Within r²SCAN, Cd3Sm in Fm-3m, #225 is found to have a volume of 23.2 Å³ per atom.
Ga4CoLi2 in P4/mmm, #123 was studied in r²SCAN, where its density equals 5.61 g/cm³, its cohesive energy equals 2.95 eV/atom and its states at Fermi level equals 0.42 per eV per atom.
Within r2SCAN+rVV10, AgKTe in Pnma, #62 is found to have a volume of 28.4 Å³ per atom.
Within GGA-PBEsol, Lu5Re2O12 in C2/m is found to have a formation energy of -2.95 eV per atom.
Within r²SCAN, La2O2Te in I4/mmm (no spin) is found to have a formation energy of -3.30 eV per atom.
Within r2SCAN+rVV10, BeNi2Mn2 in I4/mmm, #139 is found to have a magnetic moment of 0.00 μB per atom.
Within HSE, ordered Hg0.5Cd0.5PS3 in P-31c, #163 is found to have a calculated band gap of 2.26 eV.
Mo2AlNaO8 in C2/c, #15 was studied in r²SCAN, where its formation energy equals -2.40 eV per atom.
Within the RPA on the volume (on PBEsol's orbitals), TiMgLi2O4 in P4/nmm, #129 is found to have a volume by the RPA of 8.83 Å³ per atom.
ZnAg5Pm in P4_2/mmc, #131 was studied in GGA-PBEsol, where its volume equals 18.5 Å³ per atom.
Within r²SCAN, PtPaSi in P-6m2, #187 is found to have a magnetic moment of 0.00 μB per atom.
Within r²SCAN, Lu2NbO6H in Pc, #7 is found to have a formation energy of -3.15 eV per atom.
Mn2ScRuO6 in R3 was studied in r2SCAN+U, where its largest atomic moment equals 4.02 μB, its magnetisation equals 0.73 T and its lead of parallel spins over the best other order equals 55.4 meV per magnetic atom.
Within HSE, YK3F6 in P2_1/c, #14 is found to have a calculated least direct gap of 8.83 eV.
Within GGA-PBE, Gd2CSe in P6_3/mmc, #194 is found to have a largest atomic moment of 6.89 μB, a magnetisation of 1.93 T, a size of the spin polarisation at Fermi level of 100 % and a lead of parallel spins over the best other order of 1 meV per magnetic atom.
Within r²SCAN, AlGe2As3 in R3m is found to have a volume of 22.8 Å³ per atom.